| Formula | Space group | Case | Method | Result | observed |
|---|---|---|---|---|---|
| Y3Cu6Sn5 | #71 | - | DFT (r2SCAN) | volume 19.3 Å³ per atom | - |
| TiAs2 | Pnma | - | DFT (r2SCAN) | volume 16.9 Å³ per atom | - |
| Na2Ti2O5 | #12 | - | hybrid DFT (HSE06) | calculated least direct gap 5.11 eV; density 2.99 g/cm³; energy above competing phases 30 meV/atom | Na2Ti2O5 (orthorhombic): density = 3.42 g/cm³ |
| LaPd2Ge2 | I4/mmm | - | DFT (r2SCAN) | volume 19.5 Å³ per atom | - |
| Ca4AlSi3 | #2 | - | DFT (r2SCAN) | mean energy of a set of vacancies 1.61 eV | - |
| Y4Ni3Ge | #25 | (001) surface | RPA, on RPBE's structures | adsorption energy of CO in the RPA -1.54 eV | - |
| ZrSi | #65 | - | DFT (r2SCAN) | magnetic moment 0.00 μB per atom | - |
| Rb2HfGeO5 | #63 | - | DFT (r2SCAN) | formation energy -2.54 eV per atom | - |
| Co5AlB4 | #47 | - | DFT (r2SCAN) | formation energy -0.17 eV per atom | - |
| Mn2ZrF8·6H2O | #15 | - | r2SCAN+U+rVV10 | shear modulus 17 GPa; Young's modulus 46 GPa | - |
| Cu2HgO4 | #57 | - | hybrid DFT (HSE06) | calculated least direct gap 1.56 eV | - |
| BaNb2O6 | #55 | - | DFT (r2SCAN) | bulk modulus 128 GPa | - |
| V5O9 | P-1 | - | r2SCAN, for its lowest face | surface energy 0.68 J/m²; work function 5.33 eV | - |
| Sr3GeO4(O2) | #36 | - | hybrid DFT (HSE06) | calculated band gap 4.58 eV | - |
| Ag7Au8As | #139 | - | DFT (r2SCAN) | magnetic moment 0.00 μB per atom | - |
| Ag3MgAlSiO6 | P-6c2 | neutral O vacancy, O-rich | DFT (r2SCAN) | formation energy 4.72 eV | - |
| TiVGe | #129 | - | DFT (r2SCAN) | density 6.33 g/cm³; energy above competing phases -26 meV/atom; cohesive energy 5.03 eV/atom; states at Fermi level 0.55 per eV per atom | - |
| Cs2CaSiO4 | Pca21 | interstitial O | DFT (r2SCAN) | binding energy of one added O atom -0.44 eV; volume that one added O atom takes up 10.4 Å³; change of the cell's net moment with one O atom added 0.00 μB | - |
| Nb2Mo4PdHg5C4 | #166 | - | DFT (r2SCAN) | magnetic moment 0.00 μB per atom | - |
| ordered In0.25Ga0.75N | #31 | - | DFT (r2SCAN) | formation energy -0.48 eV per atom | - |
| CaGeO3 perovskite | #62 | - | DFT-PBEsol | shear modulus 107 GPa; Young's modulus 269 GPa | shear modulus = 109 GPa (perovskite, isotropic aggregate value) |
| U3Si | #140 | - | DFT (r2SCAN) | formation energy -0.25 eV per atom | formation enthalpy = -0.239 eV/atom (298 K) |
| PNF2 | #36 | - | r2SCAN+rVV10 | bulk modulus 18 GPa | - |
| Sb3O4F7 | #11 | - | r2SCAN+rVV10 | density 4.87 g/cm³; cohesive energy 3.89 eV/atom | - |
| BeGaAsTe | #160 | (11-20) surface | DFT (r2SCAN) | ionization energy 5.33 eV | - |
| ZnCN2 | #122 | - | the study of doping limits (r2SCAN, against HSE06's band edges) | p-type doping limit above the valence-band top 1.21 eV; n-type doping limit below the conduction-band bottom 0.79 eV | - |
| Mg2PCl | #122 | (101) surface | DFT (r2SCAN) | surface energy 0.36 J/m² | - |
| SrTaN2 | #166 | - | DFT (r2SCAN) | density 9.35 g/cm³; energy above competing phases 144 meV/atom; cohesive energy 6.05 eV/atom; states at Fermi level 0.34 per eV per atom | - |
| Zr3O | #150 | - | DFT (r2SCAN) | shear modulus 66 GPa; Young's modulus 170 GPa | - |
| Sc3AlO6 | Ia-3 | - | DFT (r2SCAN) | volume 11.1 Å³ per atom | - |
| hollandite-type IrO2 | - | - | DFT (r2SCAN) | density 9.31 g/cm³; energy above competing phases 151 meV/atom; cohesive energy 5.07 eV/atom | IrO2 (P42/mnm): density = 11.7 g/cm³; IrO2 (tetragonal, P42/mnm): cohesive energy = 4.6736 eV per atom (0 K) |
| MgGe(SO4)3 | #161 | - | DFT (r2SCAN) | shear modulus 35 GPa; Young's modulus 92 GPa | - |